Computed values

the reaction Al(N(CH3)2)2Br* → Al(N(CH3)2)Br* + N(CH3)2* on Al-terminated D023-ZrAl3(110); rev-vdW-DF2; d(Al–N) at the transition state for the bond being cleaved 2.87 Å; magnitude of the imaginary vibrational wavenumber at the saddle point, slab kept rigid 152 cm⁻¹; total net Bader charge of the adsorbed species in the TS geometry -1.40 e; zero-point energy correction to the forward activation energy -0.04 eV
the reaction Al(N(CH3)2)(Me-amd)* → Al(N(CH3)2)* + Me-amd* on Al/Ru-terminated RuAl(110), Me-amd: N,N'-dimethylacetamidinate; rev-vdW-DF2; d(Al–N) at the transition state for the bond being cleaved 2.41 Å; magnitude of the imaginary vibrational wavenumber at the saddle point, slab kept rigid 86 cm⁻¹; total net Bader charge of the adsorbed species in the TS geometry 0.32 e; zero-point energy correction to the forward activation energy -0.04 eV
the reaction Al(N(CH3)3)* → Al* + N(CH3)3* on Al-terminated Ni2Al3(10-11); rev-vdW-DF2; d(Al–N) at the transition state for the bond being cleaved 3.43 Å; magnitude of the imaginary vibrational wavenumber at the saddle point, slab kept rigid 47 cm⁻¹; total net Bader charge of the adsorbed species in the TS geometry -0.05 e; zero-point energy correction to the forward activation energy -0.07 eV